Zn4SiGe3O12 [Cm], +2% biaxial strain in the (010) plane | PBEsol | strain energy per atom: 2.560 meV per atom | mean in-plane stress σ_∥ (positive = tensile): 1.661 GPa
CuAg3Al3 [R3m] | PET-OMat-S (machine-learned potential) | heat of formation: 0.0 eV/atom
MnOs6Al5 [Cmmm] | PBEsol | cell volume per atom: 13 Å^3/atom
NiMn [P4/mmm] | WC | magnetic moment: 0.0 μ_B/atom
NbRu5Al4 [P4/mmm] | r2SCAN | heat of formation: -0.7 eV/atom
BaV2SnO6 [P4/mmm] | PBEsol | calculated band gap: 0.0 eV
NbNi2Cu3Al2 [P3m1] | SevenNet-0 (machine-learned potential) | bulk modulus K: 149 GPa
MoAsP [Pca21] | r2SCAN | density of states within about 0.4 eV of the Fermi energy: 0.223 states/eV per atom
Pb6Cd4Se4TeS5 [Pm], -4.5% uniaxial strain along [100] | PBEsol (remark: doubtful: the gap is so narrow that the bands may be crossed or inverted) | calculated band gap: 0.1 eV
LaGa2 [P6/mmm], -3.6% biaxial strain in the (11-20) plane | AM05 (remark: without LO-TO splitting) | maximum zone-center phonon frequency (no LO-TO splitting): 267 1/cm
Cu3CoPtNi [P4mm] | WC | density of states within about 0.2 eV of the Fermi energy: 1.032 states/eV per atom | electron spin polarization in an energy window around E_F: -57.42 % | largest atomic spin magnetic moment: 1.711 μB
NbOBr3 [Aem2] | r2SCAN (remark: doubtful) | m_h* (harmonic average over directions): 1.824 m_e
Pr2PdZnO6 [R-3] | MACE-MPA-0 (machine-learned potential) (remark: without LO-TO splitting) | maximum zone-center phonon frequency (no LO-TO splitting): 573 1/cm
Na2UO4 [Pbam], +4.5% shear strain between [010] and [100] | PBEsol | static dielectric constant ε_0: 11
HfTa2VC3 [R3m] | PBEsol | cell volume per atom: 12 Å^3/atom
Al8PAs4Sb3 [R3m], on the lattice of Ga8PAs4Sb3 | PBEsol | m_h* (harmonic average over directions): 0.285 m_e